Simulation summary

Q: What does HSE06 give for the neutral V<sub>Y</sub> defect (4-fold site) in Y<sub>5</sub>InGa<sub>2</sub> (I4/mcm, No. 140) (32-atom cell, chemical potentials of the pure elements) (remark: doubtful: it includes the strain energy of another functional's geometry)?
A: The defect formation energy is 1.80 eV.

Q: What does r2SCAN give for the neutral V<sub>Ir</sub> defect (site 2 of 3) in La<sub>2</sub>Ir<sub>4</sub>SbAs<sub>3</sub> (P-4m2, No. 115) (supercell size: 30 atoms)?
A: The average outward displacement of the defect's nearest neighbors is -0.067 Å and the maximum change in position of a host atom is 0.139 Å.